First-principles data

When a (0001) slab of lithium arsenide (Li₃As) in P6₃/mmc (t_film = 7.8 Å) is calculated with r²SCAN, the electron affinity (EA) is 1.4 eV.
We ran BEEF-vdW on SrPtAs2 in Cmcm and found that its average DOS within approximately ±0.4 eV of the Fermi level is 0.342 states/eV per atom.
When a neutral Na-on-Ta antisite defect (NaTa) (site 1 of 2) in NaO₉Sr₂Ta₃ in P3̄m1 (supercell size: 45 atoms) is calculated with MS0 (remark: doubtful: the average over energy may be far from the value at the Fermi level itself, and can even change the other way), the average DOS within approximately ±0.4 eV of the Fermi level is 0.124 states/eV per atom.
We ran r²SCAN on a neutral Ca monovacancy (VCa) in calcium sulfate (CaSO₄) in I4₁/a (supercell size: 24 atoms) and found that its average displacement of first-nearest-neighbor atoms away from the defect site is 0.050 angstrom and its displacement d_max of the most displaced host atom is 0.219 angstrom.
We ran SevenNet-0 (machine-learned potential) on Ge₄PbSi₁₀Sn in Amm2 and found that its VRH shear modulus G is 27.62 GPa, its aggregate Young's modulus Y (VRH) is 73.24 GPa, its highest Gamma-point phonon wavenumber of the calculated cell is 409.1 cm⁻¹, its mixing enthalpy with respect to I4̄2m SnGe₂Si₅ and I4̄2m PbGe₂Si₅ is -0.753 meV atom⁻¹, its Poisson's ratio (Voigt–Reuss–Hill average) is 0.326 and its polycrystalline longitudinal elastic wave velocity vl is 5.137 km/s.
When P substituting for O in RbAgO2 in Cmcm (1 in 16) is calculated with PBEsol, the net magnetic moment of the simulation cell (spin only) is 1 μB and the maximum atom-resolved spin moment is 0.404 μB.
When AsS₂Sn₆Te₃ (010) in C2/m (t_film = 12.7 Å) is calculated with HSE06 (remark: doubtful: it includes the strain energy of another functional's geometry), the surface energy per unit area is 0.1 J/m^2.
When AlCaPt (100) in P4/nmm (t_film = 4.2 Å) is calculated with PBEsol, the surface energy per unit area is 1.0 J/m^2.